Calculated properties

Al₂GaP₃ (space group I-4m2)
functional: GW (G0W0 from PBEsol)
theoretical Eg: 2.22 eV

In₆P₅As (space group C222), biaxial ε∥ = +1.2%, (001) plane
functional: r²SCAN
maximum first-shell bond length around indium: 2.631 Å
lattice strain Δd/d0 of the (001) planes: -1.311 %

K₃Cl₂I (space group P-6m2)
functional: GGA-PBE
hole effective mass mh* harmonically averaged over directions: 1.211 m0

InGaAlP3 (space group P3m1)
functional: r²SCAN
formation energy from the elements: -0.51 eV atom⁻¹

TaFeO₄ (space group Cmm2)
functional: HSE
remark: not the ground state
net spin moment: 0.83 μ_B/atom

Sn2CGe (space group P-4m2)
functional: GGA-PBE
formation energy from the elements: 0.63 eV atom⁻¹

ZrGeO₄ (space group Pmmn)
functional: GGA-PBE
electron effective mass m*: 0.28 m0

zircon-type VLuO₄, +4.5% strain along [001], no Poisson relaxation
functional: GGA-PBE
hole effective mass mh* harmonically averaged over directions: 4.172 m0
strain energy: 21.12 meV atom⁻¹
uniaxial tensile stress (negative in compression): 10.64 GPa

ordered PbS₀.₂₅Se₀.₅Te₀.₂₅ (space group R3m)
functional: PET-OMat-S (machine-learned potential)
bulk modulus K: 43 GPa

TiCoLu₂O₆ (space group Fm-3m)
functional: PET-OMat-S (machine-learned potential)
remark: without LO-TO splitting
highest Γ-point phonon frequency: 828 cm⁻¹

ordered In₀.₂Ga₀.₄Al₀.₄P (space group Imm2), biaxial ε∥ = -2.4%, (010) plane
functional: vdW-DF-cx
volume per atom: 21.1 Å³/atom

CoB (space group Pnma), -2.4% [100] uniaxial strain
functional: GGA-PBEsol
maximum first-shell bond length around boron: 2.113 Å
⟨ε⊥⟩: 0.756 %